| Formula | Space group | Case | Functional | Remark | Lowest resonant phonon-scattering frequency (sharp or broad, from the scattering phase shifts) [THz] |
|---|---|---|---|---|---|
| wurtzite zinc(II) oxide | P6₃mc | Zn-site P, in the q = +3 charge state | HSE06 (partly with r2SCAN force constants) + T-matrix | not checked against measurements; the defect's scattering is probably a little low; a charged defect's resonance can depend on the cell's size | 1.9 |
| wurtzite AlN | P63mc | interstitial Ta, charge +5 | PBEsol (partly with r2SCAN force constants) + T-matrix | not checked against measurements; the defect's scattering is probably a little low; a charged defect's resonance can depend on the cell's size | 2.5 |
| diamond cubic Si | Fd-3m | Ta on Si's site, charge +1, Ta relaxed off the site | PBEsol (partly with r2SCAN force constants) + T-matrix | not checked against measurements; from a small supercell, whose images affect the defect strongly | 2.2 |
| MgO | Fm-3m | Sb on Mg's site, charge +3 | HSE06 (partly with r2SCAN force constants) + T-matrix | not checked against measurements; the defect's scattering is probably a little low; a charged defect's resonance can depend on the cell's size | 5.0 |
| zinc-blende indium(III) phosphide | - | In-site B, charge-neutral | r2SCAN + T-matrix | not checked against measurements | 3.2 |
| wurtzite gallium(III) nitride | - | Ga-site Mo, in the q = +3 charge state | HSE06 (partly with r2SCAN force constants) + T-matrix | not checked against measurements; the defect's scattering is probably a little low; a charged defect's resonance can depend on the cell's size; from a small supercell, whose images affect the defect strongly | 6.8 |
| indium gallium zinc oxide | R3m | In-site Co, ordered structure, charge state +1, 1 unpaired electron | r2SCAN + T-matrix | not checked against measurements; the defect's scattering is probably a little low; a charged defect's resonance can depend on the cell's size; leaves out scattering by the defect's spin or reorientation; the change in the bonds probably reaches beyond the atoms calculated; the real, disordered material conducts heat much less well | 2.6 |
| zinc-blende InAs | F-43m | B on As's site, charge -2 | HSE06 (partly with r2SCAN force constants) + T-matrix | not checked against measurements; the defect's scattering is probably a little low; a charged defect's resonance can depend on the cell's size | 2.5 |
| rutile stannic oxide | P4₂/mnm | Sn-site C, neutral charge state, relaxed off-site C, interstitial-vacancy-like configuration | PBEsol (partly with r2SCAN force constants) + T-matrix | not checked against measurements | 2.7 |
| cubic boron phosphide | - | B-site Sb, net charge: +1, unpaired electrons: 1 | PBEsol (partly with r2SCAN force constants) + T-matrix | not checked against measurements; leaves out scattering by the defect's spin or reorientation; from a small supercell, whose images affect the defect strongly | 2.7 |
| beta-silicon nitride | P6₃/m | Si-site As, relaxed off-site As, interstitial–vacancy-like configuration, defect charge -3 | HSE06 (partly with r2SCAN force constants) + T-matrix | not checked against measurements; the defect's scattering is probably a little low; a charged defect's resonance can depend on the cell's size; this method makes the pure crystal's conductivity far too high | 3.0 |
| cubic boron arsenide | F4̄3m | B-site Y, relaxed off-site Y configuration, +2 charge state | HSE06 (partly with r2SCAN force constants) + T-matrix | not checked against measurements; rough, as its electronic state depends on the k-points; the force constants are rough | 1.9 |
| wurtzite BeO | P63mc | F on O's site, charge +1 | PBEsol (partly with r2SCAN force constants) + T-matrix | not checked against measurements; the defect's scattering is probably a little low; a charged defect's resonance can depend on the cell's size | 7.4 |